Simulation summary

Compound & Symmetry & System & Functional & Result \\
\hline
Sc2GaIn3N6 & Cm, #8 & under biaxial strain of -3% in the (100) plane & RPBE & theoretical band-gap energy 1.5 eV \\
Ga7BP8 & Pm, #6 & lattice parameters set to Ga7BAs8 values & GFN1-xTB (tight binding) & lowest q = 0 optical phonon frequency ν_opt (minus sign if imaginary) 75.51 1/cm \\